Compound	Space group	Case	Theory	Remark	Energy relative to the C2/m order with 25% unlike pairs [meV/atom]
TiGeO4	C2/m	C2/m-ordered, unlike-pair fraction 75%	hybrid DFT (HSE06)	doubtful: it includes the strain energy of another functional's geometry	-9.321